Computed values

DFT-PBEsol predicts that Ti5Rh4Pd in P4/mmm has a heat of formation of -0.7 eV per atom.

hybrid DFT (HSE06) gives ordered Zn0.1Cd0.1Hg0.8S0.4Se0.6 in C222 a computed energy gap of 0.3 eV.

hybrid DFT (HSE06) gives the (100) surface of Ru2CoNiAl4 in I4/mmm (10.4 Å film) a computed energy gap of 0.0 eV.

LAK predicts that ScAl2P3 in P-6m2 has an electronic DOS in a window of about ±0.4 eV centered on the Fermi energy of 0.133 states/eV per atom.

v2-sregTM predicts that a neutral Vac_S center (site 4 of 7) in ordered TiMoS3.5Te0.5 in P3m1 (cell size N_atoms = 36) has an electronic DOS in a window of about ±0.4 eV centered on the Fermi energy of 0.425 states/eV per atom, a spin polarization around the Fermi energy of 12.72 % and a maximum local spin moment of 0.464 Bohr magnetons.

DFT (r2SCAN) predicts that the LaAuAsH(11-20) surface in P3m1 (d_slab = 13.0 Å) (remark: doubtful: it includes the strain energy of another functional's geometry) has a specific surface energy of 0.7 J/m2.

HSE12 gives a neutral Y vacancy (next to 3 In, 3 Sn and 2 Y) in Y10In3Sn3 in P-62m (32-atom cell) an electronic DOS in a window of about ±0.4 eV centered on the Fermi energy of 0.561 states/eV per atom.

hybrid DFT (HSE06) predicts that a Ga_Al center in Pt2CuAl in I4/mmm (1 out of 8) has a substitution energy of 0.9 eV.

DFT-PBEsol predicts that the LaLuO3(10-11) surface in R-3 (d_slab = 9.6 Å) has an E_vac − E_CBM of 1.2 eV.

PBE0-1/3 predicts that orthorhombic YTiO3 has a computed energy of the lowest unoccupied state relative to the highest occupied state of 4.114 eV.

AM05 gives the Sr2AgGa(1 1 0) surface in P4/mmm (d_slab = 8.1 Å) (remark: doubtful: it includes the strain energy of another functional's geometry) a specific surface energy of 0.7 J/m2.

vdW-DF2 predicts that a Te_Sb center (site 1 of 2) in ordered Cs0.5Rb0.5CdSb in P4mm (1 out of 8) (remark: doubtful: it includes the strain energy of another functional's geometry) has a substitution energy of -1.0 eV.

hybrid DFT (HSE06) predicts that the (110) surface of Ti4MnRh3 in P4/mmm (6.3 Å film) has a computed energy gap of 0.0 eV.

DFT (LDA) gives a (010) film of ordered Mg0.2Cd0.2Zn0.6Te (slab thickness of about 9 Å, indexed in the ordered cell, Te atoms nearest the surface replaced with Se) an E_vac − E_CBM of 3.9 eV.

hybrid DFT (HSE06) gives In4N2PAs in P1 an electronic DOS in a window of about ±0.4 eV centered on the Fermi energy of 0.092 states/eV per atom.

DFT-PBEsol predicts that CuGaGe in F-43m (remark: doubtful) has an electronic DOS in a window of about ±0.4 eV centered on the Fermi energy of 0.337 states/eV per atom.